{"formula": "α-quartz SiO2", "case": "H_i-H_i, charge -1, spin 1/2, about C2 symmetry, nucleus: O with 2 Si at 1.61 Å, 3.07 Å from the atom with the most spin, mean of 2 alike", "xc": "r2SCAN on HSE06 geometries", "remark": "this charge is never the stable one", "e²qQ/h for ¹⁷O [MHz]": -5.20, "net unpaired spin inside the atomic Voronoi polyhedron [electrons]": 0.004}
{"formula": "monoclinic HfO2", "case": "Co_i center, charge +3, spin 1, about Ci symmetry, nucleus: Hf with 7 O at 2.01 to 2.30 Å, 4.72 Å from the atom with the most spin, mean of 2 alike", "xc": "DD-PBE0 on HSE06 geometries", "net unpaired spin inside the atomic Voronoi polyhedron [electrons]": 0.002}
{"formula": "low-density amorphous InGaZnO4 (5.24 g/cm³)", "case": "Zn atom (bonded to 3 O; 3.97 Å from the defect) at an O vacancy holding two H (charge 0; as two H on metals; the missing O was bonded to 2 Ga and 1 Zn; nearest metals Zn at 1.7 Å, Ga at 2.0 Å, Ga at 2.7 Å, Zn at 2.8 Å and Zn at 3.5 Å)", "xc": "LAK on r2SCAN geometries", "remark": "such values missed their lab check; a learned potential made the glass; includes a lasting rearrangement of the glass", "electric quadrupole interaction constant C_Q(⁶⁷Zn) [MHz]": 54.9}
{"formula": "elementary step CH3CH(CH2)OH* + * → CH3C(CH2)OH* + H* on Mo(110)", "xc": "r2SCAN+rVV10//rev-vdW-DF2", "remark": "the same calculation in rev-vdW-DF2 missed its lab check", "E_TS − E_IS, with the adsorbed reactant as initial state [eV]": 0.27}